At the r²SCAN+rVV10 on rescaled r²SCAN geometries level, S in an interstitial position in Pd (space group Fm-3m) (energetically preferred site, S with 6 neighboring Pd, referenced to S2 gas) (remark: not checked against measurements; run without spin, though r2SCAN would give the crystal moments) shows a solution energy without ZPE correction of -0.58 eV and an E_sol incl. r2SCAN ZPE of -0.53 eV. At the r²SCAN+rVV10 level, an isolated slab with 8 metal-atom layers built from bulk P21/c Hf0.5Zr0.5O2 in the (110) orientation (Hf/Zr in alternate layers, double-sided adsorption, 4 H2O per side, cell area 38 Å²) (remark: not checked against measurements; some molecules are loosely bound and turn easily; sensitive to the arrangement of H) shows an effective CN in cation plane 7, counted from the surface of higher vacuum energy of 6.8 and an effective CN in cation plane 8, counted from the surface of higher vacuum energy of 6.6. According to CCSD(T)//ωB97X-D3(BJ), loss of the allyl radical from gaseous Ru(C3H5) (remark: not checked against measurements; some of this molecule's thresholds have a large triples correction; an atom's spin-orbit lowering may be too small) has a BDE at 0 K of 2.82 eV. At the HISS level, a substitutional Fe dopant in Si (total spin moment of 3 μB in the +1 charge state and 4 μB in the 0 charge state) (remark: a lower electronic state was found; the spin is unsure; such values missed their lab check) shows a PL FWHM (0 K, electron capture, initial charge +1) of 0.11 eV. At the optB88-vdW on rev-vdW-DF2 geometries level, an ordered monolayer of the thiol C8H18S (R-SH → RS* + ½ H2, R = octyl) on adsorbate-free Ta(110) surface (surface density 4.35 molecules per nm², 1 in each cell) (remark: this kind of calculation missed its lab check; such changes were mostly too negative; noisy by about 0.05 eV) shows a work function shift relative to the uncoated surface of -2.38 eV. At the transition-state theory on optB88-vdW//r²SCAN+rVV10 level, the reaction [C4H10O2Si]H* + MoCl5 → [C4H10O2Si]MoCl4* + HCl at a full inhibitor layer of butyltrihydroxysilane (bound by Si(nBu)(OH)3 + H* → SiC4H11O2* + H2O; 2.8 per nm²) on amorphous SiO2 surface with an OH density of 4.1 nm⁻² (1.45 nm² periodic slab, gas held at 10 Pa) (remark: not checked against measurements; one patch of a glass that a learned potential made; the separated products may be too high; the slab has a lower form; with estimated vibrations) shows an EA (Arrhenius) for volatile product desorption at 400 °C of 0.31 eV and a lg(k_des/s⁻¹) for gaseous product desorption, T = 400 °C of 12.0. At the r²SCAN+rVV10 level, tetragonal (P42/nmc) HfO2 with Ca on 6.25% of the cation sites and Mo on 6.25% of the cation sites (stress-free, one quasi-random Hf28Ca2Mo2O64 cell) (remark: the tetragonal cell is distorted, and is tetragonal only on average) shows an average Bader charge per Ca atom of 1.59 e, an average Bader charge per Hf atom of 2.74 e, an average Bader charge per Mo atom of 2.82 e and an average Bader charge per O atom of -1.34 e. According to ωB97M-V//ωB97X-D3(BJ), the gas-phase dissociative ionization e⁻ + Ir(hfac)(CO)2 → Ir(CO)2⁺ + hfac + 2 e⁻ (hfac: hexafluoroacetylacetonato) (remark: not checked against measurements; a ground state's spin is unsure) has a thermochemical threshold at 0 K of 13.02 eV. According to harmonic transition-state theory on optB88-vdW//rev-vdW-DF2, SiFI3* → SiI3* + F* on the Si-terminated CoSi2(111) surface (remark: the same calculation in rev-vdW-DF2 missed its lab check on barriers; a lower path, on which other bonds change too, may exist; only an estimate, as no saddle converged; further bonds break past the saddle) has a log10 of the rate constant of the forward reaction in s⁻¹ at 200 °C of -0.8, a log10 of the rate constant of the forward reaction in s⁻¹ at 300 °C of 1.6, a log10 of the rate constant of the forward reaction in s⁻¹ at 400 °C of 3.2, a log10(k_rev/s⁻¹) at 300 °C, per site at unit coverages of -4.3 and a log₁₀ of the surface reaction probability per collision from the gas phase at 300 °C of -9.3. According to PBE0-D3(BJ)//ωB97X-D3(BJ), the gas-phase DEA reaction InCl(NH3) + e⁻ → In(NH3) + Cl⁻ (remark: not checked against measurements) has a thermochemical threshold at 0 K of 0.99 eV. According to r²SCAN+rVV10, SiHMe3 adsorbed on bare RuAl(110) (adsorbed without dissociation, 1.00/nm²) (remark: at best metastable, as a reacted form is lower in r2SCAN+rVV10) has a total Bader charge summed over the adsorbate atoms, net of nuclear charge of -0.01 e and a ΔWF on adsorption of -0.48 eV. According to DFT (LDA), rutile-structured TiO2 with 2 aluminum substituted for titanium and 1 missing oxygen atom per 8 formula units (lowest-energy configuration found, (110) film under +2% biaxial strain, space group Cm, ideal rutile axes with a ≤ b) (remark: the same calculation in PBEsol on the r2SCAN+rVV10 structure missed its lab check) has a clamped-ion permittivity ε∞,a of 5.74, a b-axis optical permittivity of 5.74 and an ε∞ along c of 6.51.